Calculated properties

Sr6PtBi2 (space group No. 189), Hf dopant on a Sr site (Hf_Sr) (11-fold site), 1 in every 18 substituted | DFT-HSE06 | average DOS within approximately ±0.4 eV of the Fermi level: 0.446 states/eV per atom
L10 AuCu (space group No. 123), In dopant on an Au site (In_Au), 1 in every 16 substituted | rMS-RPBEl (remark: doubtful: it includes the strain energy of another functional's geometry) | substitution energy E_sub: 0.10 eV
Pd5Ag2Bi (space group No. 12) | DFT-PBEsol | average DOS within approximately ±0.4 eV of the Fermi level: 0.442 states/eV per atom
ScIn2Ga2N5 (space group R3m), neutral F interstitial, 30-atom cell, from the pure elements | DFT-HSE06 (remark: doubtful: it includes the strain energy of another functional's geometry) | formation energy: 0.30 eV
Rh3Si (space group I4/mcm), Al substituting for Si, 1 in 8 | r2SCAN+SOC | average DOS within approximately ±0.4 eV of the Fermi level: 0.827 states/eV per atom
NpIr2Si2 (space group No. 129) | DFT-PBEsol (remark: not the ground state) | average DOS within approximately ±0.2 eV of the Fermi level: 1.864 states/eV per atom | spin polarisation in the vicinity of the Fermi level: 74.59 % | largest atomic spin magnetic moment: 3.306 Bohr magnetons
FePt4 (space group No. 87), (110) face, t_film = 13.0 Å | SevenNet-l3i5 (machine-learned potential) | γ_surf: 1.57 J/m^2
NbW2MoS8 (space group No. 6), 2D sheet, 1 monolayer | r2SCAN+D3(BJ) | energy of cleavage: 0.49 J/m^2
SrPd2Ga (space group No. 194), (10-10) face, t_film = 7.5 Å | r2SCAN+SOC | calculated bandgap: 0.00 eV
In4PAs3 (space group Cm), (010) surface, 4.3 Å film | DFT (LDA) | ionization energy: 5.29 eV
PtNi5Al6 (space group No. 47), neutral vacant Ni site (Va_Ni) (site 3 of 3), 24-atom cell, μ_i = μ_i(pure element) | optB86b-vdW (remark: doubtful: it includes the strain energy of another functional's geometry) | formation energy: 1.00 eV
In2AsBi (space group No. 122), (110) face, t_film = 9.2 Å | r2SCAN+D3(BJ) | electron affinity: 3.93 eV
Li2Cd2Ti (space group No. 83) | DFT-r2SCAN | calculated bandgap: 0.00 eV
Rb2Pt4Se3S3 (space group P1) | DFT (LDA) (remark: doubtful: it includes the strain energy of another functional's geometry) | excess enthalpy over a mechanical mixture of R-3m RbPt2Se3 and R-3m RbPt2S3: 2.433 meV per atom
Hf2Ta3Nb3C8 (space group C2/m), Zr substituting for Hf, 1 in 4 | r2SCAN+rVV10 | average DOS within approximately ±0.4 eV of the Fermi level: 0.302 states/eV per atom
AgPbTeF (space group P4/nmm) | DFT-HSE06 | V/N: 22.8 Å^3/atom
MgBeZn2O4 (space group I-42m), neutral Be-on-Mg antisite, 40-atom cell, from the pure elements | PET-OMat-S (machine-learned potential) | formation energy: 0.56 eV
Zr2WMo3 (space group R-3m) | DFT-r2SCAN | formation energy from the elements: -0.14 eV/atom
Nb2CrFe2Ru (space group No. 12) | PET-OMat-S (machine-learned potential) | bulk modulus: 169 GPa
Au8Zn2Sn (space group No. 12), (110) face, t_film = 7.7 Å | optB88-vdW | average DOS within approximately ±0.2 eV of the Fermi level: 0.317 states/eV per atom
lime (CaO) | GW (G₀W₀@r2SCAN) | calculated largest gap near E_F: 5.992 eV | calculated energy gap between occupied and unoccupied states: 5.992 eV; vs lab value: band gap 6.9 eV (direct, optical)
Li2VF6 (space group No. 136), Pb dopant on a Li site (Pb_Li), 1 in every 8 substituted | r2SCAN+rVV10 | total magnetization of the cell: 5 Bohr magnetons | largest atomic spin magnetic moment: 1.145 Bohr magnetons
L21 Co2FeSi, Sb dopant on a Si site (Sb_Si), 1 in every 8 substituted | DFT (LDA) (remark: doubtful: it includes the strain energy of another functional's geometry) | substitution energy E_sub: 2.35 eV
Ga5PAs3Sb (space group Imm2), (010) surface, 6.1 Å film | DFT-r2SCAN | ionization energy: 4.92 eV